Simulation summary

- Hf2SSe3 [P3m1], (0001) in-plane biaxial strain of -2%: PBE+D3(BJ) lattice constant a 3.612 Å, lattice constant c 12.10 Å, density 7.604 g/cm³, mean distance to the nearest neighbour 2.608 Å, shortest distance from S to its first shell of neighbours 2.526 Å, longest distance from S to its first shell of neighbours 2.526 Å
- Pt3PdGe2Si2 [Pm], (001) in-plane biaxial strain of +3%: DFT-PBEsol lattice constant a 5.870 Å, lattice constant b 3.703 Å, lattice constant c 5.837 Å, density 11.69 g/cm³, mean distance to the nearest neighbour 2.465 Å, shortest distance from Ge to its first shell of neighbours 2.499 Å